## N3≡Ga• dangling bond near the SiO2/GaN(1-100) interface, depth in GaN = 0.6 Å, relative to interface 1
HISS results
remark: one site in one model; the same calculation in HSE06 failed its lab check on Si and SiC
transition level above valence band of GaN (+1/0): 3.28 eV